[HISS] regular Hf atom (as a self-trapping site) near the interface of HfO2/SiO2 on Si0.75Ge0.25(001) strained to Si, 2.8 Å from the second SiO2/HfO2 interface, numbered 3, into amorphous HfO2, 5 O bonded (remark: one site in one model; shallow levels aren't counted): stable charge across the gap of Si0.75Ge0.25 = 0.00 e
[TASK] O vacancy in the near-interface region of SiO2 on strained Si0.75Ge0.25(110) (matched to Si), interface 1, depth 2.4 Å into a-SiO2, 2 silicon neighbors (remark: one site in one model; shallow levels aren't counted): stable charge across the gap of Si0.75Ge0.25 = 0.00 e